First-principles data

When SrCdF₄ (space group I4₁/a) is calculated with HSE06, the calculated band gap is 6.6 eV.
We ran PET-OMAD-S+D3(BJ) (machine-learned potential) on C₂₀H₈N₂S₄ (space group P2₁) (at 4.5 GPa) (remark: without LO-TO splitting) and found that its highest Γ-point phonon frequency is 3188 1/cm.
We ran N12 on Tl₂Al₃P₃S₃ (space group Pmm2) and found that its reciprocal of the direction-averaged inverse hole effective mass is 1.017 m_e.
When In4GaSb2As3 (space group Cm) (+1% biaxial strain in the (100) plane) is calculated with GGA-PBEsol, the total energy per atom referenced to zero strain is 1.529 meV/atom and the mean in-plane normal stress in the tension-positive convention is 1.013 GPa.